DFT results

1. bare monoclinic HfO2(001), Cl atom (bonded to Al) of intact adsorbed AlCl3, coverage 0.95 per nm²: PBEsol ΔSCF on r2SCAN+rVV10 geometries (remark: its lab check passed, but had no case like this; the surface is metastable, as it has a lower form; at best metastable, as a reacted form is lower) Cl 2p3/2 core-level binding energy (CLBE, from the surface's pre-adsorption vacuum level, aligned to one measured peak) 203.58 eV